Calculated properties

crystal & space group & case & functional & volume [Å³ per atom] \\
\hline
ordered In₀.₅Ga₀.₅AlO₃ & Cm & -1% biaxial strain parallel to (010) & PBEsol & 10.8 \\